{"formula": "rhombohedral magnesium tin nitride (MgSnN2)", "sg": "R-3m", "xc": "MACE-MPA-0 (machine-learned potential)", "lowest optical phonon at the zone centre (negative if imaginary) [cm⁻¹]": 83.85}